[Slack's formula on rev-vdW-DF2's elastic constants] orthorhombic BiScSe3 (space group Pnma): phonon thermal conductivity at T = 300 K (Slack model) = 0.8 W/m·K
[Slack's formula on r²SCAN+U's elastic constants] tetragonal Ca4MnO5 (space group I4/m): phonon thermal conductivity at T = 300 K (Slack model) = 20.7 W/m·K
[Slack's formula on r²SCAN+U+rVV10's elastic constants] NbVCl6 (space group P-31m): phonon thermal conductivity at T = 300 K (Slack model) = 1.1 W/m·K